Computed values

1. LiTa3Os4 (R-3m, #166), (11-20) surface: r2SCAN work function 4.83 eV
2. BeCr2O4 (Pnma, #62): r2SCAN+U magnetic moment 0.00 μB/atom
3. Rb2CuAs (Cmcm, #63): r2SCAN+rVV10 shear modulus 9 GPa, Young's modulus 23 GPa
4. rhombohedral Al4C3 (R-3m, #166): r2SCAN calculated least direct gap 2.38 eV
5. Mg3Ga2Ti2O10 (C2/c, #15): a learned potential, on a structure that the potential relaxed and DFT didn't volume by a learned potential, on a structure that it relaxed and DFT didn't 10.68 Å³ per atom, formation energy by a learned potential, on a structure that it relaxed and DFT didn't -2.905 eV per atom, energy above rivals by a learned potential, on a structure that it relaxed and DFT didn't 69 meV per atom
6. MnNbO5 (P4/n, #85): r2SCAN+rVV10 bulk modulus 56 GPa
7. TiGe2O6 (C2, #5): HSE06 magnetic moment 0.00 μB/atom
8. ScTaFe4 (P-6m2, #187), (20-21) surface: r2SCAN surface energy 2.49 J/m2
9. Ac2GaAlO6 (Fm-3m): PBEsol shear modulus 119 GPa, Young's modulus 297 GPa
10. HgZn2Te3 (Cc, #9): r2SCAN+rVV10 calculated band gap 0.97 eV
11. Zr4Tc7Ge6 (Im-3m, #229): r2SCAN formation energy -0.48 eV/atom
12. AcP (P63/mmc, #194): r2SCAN calculated band gap 0.49 eV